{"formula": "bromine-terminated silicon (100) in the 2×1 reconstruction (one Br at each end of every dimer)", "case": "one impact of a neutral 25 eV Ne atom, impinging along the normal, aimed 0.1 Å from the highest Si, with the line 0.77 Å from an Br atom 2.1 Å over the top and 0.10 Å from an Si atom in the top level, surface at 0 K, at maximum projectile force", "xc": "r2SCAN molecular dynamics", "remark": "one trajectory, not a mean", "force on the projectile [eV/Å]": 42.5, "distance from the projectile to the nearest Br atom [Å]": 1.40, "depth of the projectile (below the host's highest atom, negative above it) [Å]": -3.09, "kinetic energy of the projectile [eV]": 8.07}